Ta₂TiW₃Mo₁₀ in Pmmm, orthorhombic by r2SCAN -> mean separation ⟨d⟩ between titanium and its 8 closest neighbors 2.732 Å
AgCuF₆ in C2, monoclinic by PBEsol -> volume 12 Å3/atom
Cs₃Ag₂Cl₃Br₂ in Fmmm, orthorhombic, substitutional selenium on the chlorine site (Se_{Cl}) (next to 6 Cs), 1 in 9 by PBEsol -> net spin magnetic moment per cell 0.908 μ_B, largest local magnetic moment (spin contribution) 0.698 μ_B
TaPtAl in F4̄3m, cubic by DD-r2SCANH -> theoretical band-gap energy 1.1 eV